Calculated properties

HSE06-D3(BJ) predicts that the band of the Si-N stretch of NH2 bonded to Hf and Si (mixed with the motion of the slab's own bonds; 2 modes per cell) at the reacting site after the step N-H* + HfCl4 → N-HfCl3* + HCl on α-cristobalite SiO2(101) slab bearing 4.9 NH2 per square nanometer of surface (computational cell 1.6 nm² in area) (remark: not checked against measurements; one of several forms of this termination; the product may have lower forms) has an infrared intensity per cell for polarization perpendicular to the surface of 76 km/mol.
GGA-PBEsol predicts that the band of the O-H stretch of hydrogen-bonded OH bonded to two Al (the 3rd highest in wavenumber of 3 such; one mode per cell) at the reacting site after the step O-H* + SiMe3Cl → O-SiMe3* + HCl on hydroxylated α-Al2O3(0001) surface with 15.3 bridging OH groups per nm² (computational cell 1.4 nm² in area) (remark: not checked against measurements; the product may have lower forms; rough, from few k-points) has an IR band intensity per simulation cell (sum over both field directions parallel to the surface) of 420 km/mol.
rev-vdW-DF2 gives the band of the umbrella of CH3 bonded to N (3 modes per cell) at the reacting site after the step O-H* + Hf(NEtMe)4 → O-Hf(NEtMe)3* + HNEtMe on Si(100)-2×1 saturated with one OH and one H per dimer (OH groups aligned on one side of the row) (computational cell 1.2 nm² in area) (remark: not checked against measurements; the product may have lower forms) an infrared intensity per cell for polarization perpendicular to the surface of 0.8 km/mol.
GGA-PBEsol predicts that the band of the Al-N stretch of NH2 bonded to Al (mixed with the rock of NH2 bonded to Al; motion of the slab's own bonds; the higher in wavenumber of 2 such; one mode per cell) at the reacting site before the step N-H* + MoO2Cl2 → N-MoO2Cl* + HCl on AlN(10-10) with 1 ML NH2 atop surface Al and 1 ML H atop surface N (one per site) (computational cell 0.9 nm² in area) (remark: not checked against measurements) has an infrared intensity per cell for polarization perpendicular to the surface of 1.4 km/mol.
rev-vdW-DF2 gives the band of the symmetric Si-Cl stretch of Cl bonded to Si (one mode per cell) at the reacting site after the step SiH2Cl2(g) → SiHCl2* + H* (at two bonded surface atoms (bare Ge and bare Ge)) on otherwise hydrogen-covered germanium (110) face (computational cell 1.4 nm² in area) (remark: not checked against measurements; the product may have lower forms) an infrared intensity per cell for polarization perpendicular to the surface of 36 km/mol.
GGA-PBEsol predicts that the band of the scissor of NH2 bonded to Si (one mode per cell) at the reacting site before the step N-HfCl3* + NH3 → N-HfCl2(NH2)* + HCl (earlier: HfCl4 binds at N-H and loses Cl as HCl) on (0001)-oriented β-Si3N4 with 6.0 NH2 and 6.0 NH surface species per nm² (computational cell 1.5 nm² in area) (remark: not checked against measurements) has an infrared intensity per cell for polarization perpendicular to the surface of 24 km/mol.